| Compound | Space group | Method | Result |
|---|---|---|---|
| orthorhombic BaGeO3 | Amm2 | PBE | electron band mass 0.24 m₀ |
| orthorhombic AuNi4Co2Fe | Pmm2 | PBEsol | volume per atom 11.3 Å^3/atom |